First-principles data

tetragonal CdBaAsF [P4/nmm] by PBEsol => calculated direct band gap 0.887 eV
orthorhombic NaS [Cmce] by PBE0 => calculated direct band gap 3.816 eV
rhombohedral Ga₂Y₂Sc₃N₇ [R3m], at 12 GPa by HSE06 => calculated direct band gap 1.994 eV
BaS [Pm-3m], at 1.5 GPa by r²SCAN => calculated direct band gap 1.942 eV; vs expt.: BaS (phase not stated) at ambient pressure: smallest direct gap 3.94 eV (2 K, at X)
Hf2ZrTiO8 [C2/m], +1.5% biaxial strain in the (001) plane, other dimensions held by HSE06 => calculated direct band gap 4.051 eV, hole eff. mass (directional harmonic avg.) 2.083 m0, energy relative to the unstrained structure 8.401 meV atom⁻¹, mean in-plane normal stress in the tension-positive convention 7.828 GPa
monoclinic C₂₀H₁₈ [C2], +2.4% biaxial strain in the (001) plane by r2SCAN+rVV10 => calculated direct band gap 3.320 eV
tetragonal SnHfPb₂O₆ [P4/mmm] by HSE06 => calculated direct band gap 3.653 eV
trigonal TiHfSi₂C₄ [P3m1] by HSE06 => calculated direct band gap 1.813 eV, median of the optical transition energies 4.925 eV